Simulation summary

Be4Si3CN8 (C2), -2.4% uniaxial strain along [001] / r2SCAN meta-GGA / volume: 8.0 Å³ per atom